{"compound": "Sm₂TiAlO₆", "space_group": "P4/mmm", "method": "PBE", "lattice constant a [angstrom]": 3.861, "c [angstrom]": 7.670, "mass density [g/cc]": 6.847, "mean distance to the closest neighbouring atom [angstrom]": 2.059, "shortest O nearest-neighbour distance [angstrom]": 1.887, "maximum distance from O to its first-shell neighbors [angstrom]": 1.949}
{"compound": "AgCu5Al6", "space_group": "Pmmm", "method": "r2SCAN", "remark": "doubtful: the k-mesh, or the interpolation on it, may be too coarse", "lattice constant a [angstrom]": 2.710, "unit-cell parameter b [angstrom]": 6.409, "c [angstrom]": 9.437}